First-principles data

With DFT-PBEsol, we obtain for RuCoSi2 (P2_1, monoclinic) ((001) plane strained biaxially by -3%, remaining dimensions unchanged) (remark: doubtful: the average over energy may be far from the value at the Fermi level itself, and can even change the other way) a D(E) averaged from about 0.2 eV below to about 0.2 eV above E_F of 0.711 states/eV per atom.
Calculations on Pb2ZnSe3 (I4/mmm, tetragonal) with DFT-PBE (remark: doubtful) yield a D(E) averaged from about 0.2 eV below to about 0.2 eV above E_F of 0.036 states/eV per atom.
Calculations on Hf3Cu4Ge2 (P-62m, hexagonal) (+1.2% axial strain in the [11-20] direction) with DFT-r2SCAN yield a D(E) averaged from about 0.2 eV below to about 0.2 eV above E_F of 0.317 states/eV per atom, a total energy per atom referenced to zero strain of 1.209 meV per atom and a stress along the uniaxial loading direction (positive for tension) of 2.060 GPa.
With DFT (LDA), we obtain for FeCo9 (P-6m2) (at 4.5 GPa) a D(E) averaged from about 0.2 eV below to about 0.2 eV above E_F of 1.025 states/eV per atom, a spin polarisation of the electronic states near the Fermi level of -42.91 % and a highest spin moment of any atom of 2.068 Bohr magnetons.
Calculations on ZrReS2Se2 (P-6m2, hexagonal) with MS2 yield a D(E) averaged from about 0.2 eV below to about 0.2 eV above E_F of 0.456 states/eV per atom.
With DFT-PBE, we obtain for Pt4GeSi (P-6m2, hexagonal) a D(E) averaged from about 0.2 eV below to about 0.2 eV above E_F of 0.451 states/eV per atom.
Calculations on TaNbS5 (I4mm) (at 1 GPa) with DFT-PBEsol yield a D(E) averaged from about 0.2 eV below to about 0.2 eV above E_F of 0.426 states/eV per atom.
Calculations on hexagonal close-packed zirconium with DFT-PBEsol yield a D(E) averaged from about 0.2 eV below to about 0.2 eV above E_F of 1.022 states/eV per atom.
With DFT-PBEsol, we obtain for CePt2Si2 (P4/nmm, tetragonal) a D(E) averaged from about 0.2 eV below to about 0.2 eV above E_F of 1.192 states/eV per atom.
Calculations on C15 CaNi2 (Fd-3m, cubic) (1.5 GPa) with AM05 yield a D(E) averaged from about 0.2 eV below to about 0.2 eV above E_F of 0.869 states/eV per atom.
With PW91, we obtain for cubic calcium manganese oxide (remark: not the ground state) a D(E) averaged from about 0.2 eV below to about 0.2 eV above E_F of 0.176 states/eV per atom, a spin polarisation of the electronic states near the Fermi level of 96.71 % and a highest spin moment of any atom of 2.560 Bohr magnetons. In experiments on CaMnO3 (orthorhombic perovskite, Pnma), the ordered moment is 2.75 μB (for Mn).
With DFT-r2SCAN, we obtain for LaOs3Si2 (P6/mmm) (+2% uniaxial strain along [11-20]) (remark: doubtful) a D(E) averaged from about 0.2 eV below to about 0.2 eV above E_F of 0.803 states/eV per atom.
With RPBE, we obtain for δ-titanium(III) nitride (+2% isotropic strain within the (001) plane) a D(E) averaged from about 0.2 eV below to about 0.2 eV above E_F of 0.460 states/eV per atom, an average v_F of 6.594 10⁵ m/s, a total energy per atom referenced to zero strain of 13.99 meV per atom and a direction-averaged in-plane stress σ_ip (positive for tension) of 10.55 GPa.
Calculations on BiInO2Te (I4mm) with DFT-r2SCAN yield a D(E) averaged from about 0.2 eV below to about 0.2 eV above E_F of 0.177 states/eV per atom.
Calculations on Co2Ni2BiAs3 (Pmm2, orthorhombic) (20 GPa) with DFT-PBE yield a D(E) averaged from about 0.2 eV below to about 0.2 eV above E_F of 0.566 states/eV per atom.
With vdW-DF-cx, we obtain for GeZn2PSb (P4mm, tetragonal) (3 GPa) a D(E) averaged from about 0.2 eV below to about 0.2 eV above E_F of 0.325 states/eV per atom.